{"formula": "zinc-blende GeSi", "sg": "F-43m, no. 216", "case": "Ru dopant on a Si site (RuSi), at the allowed chemical potentials that minimize its formation energy", "xc": "r²SCAN with HSE06 band edges", "remark": "further charges may be stable", "defect formation energy at mid-gap [eV]": 2.97}
{"formula": "BaAgSeF", "sg": "P4/nmm, no. 129", "case": "Sr dopant on an Ag site (SrAg), at the allowed chemical potentials that minimize its formation energy", "xc": "r²SCAN with HSE06 band edges", "remark": "further charges may be stable", "defect formation energy at mid-gap [eV]": 2.04}
{"formula": "NaCdAs", "sg": "Pnma, no. 62", "case": "In dopant on a Cd site (InCd), at the allowed chemical potentials that minimize its formation energy", "xc": "r²SCAN with HSE06 band edges", "defect formation energy at mid-gap [eV]": -0.17}
{"formula": "BiSbTe3", "sg": "R3m, no. 160", "case": "Bi-on-Sb antisite (BiSb), at the allowed chemical potentials that minimize its formation energy", "xc": "r²SCAN+rVV10 with HSE06 band edges", "defect formation energy at mid-gap [eV]": -0.02}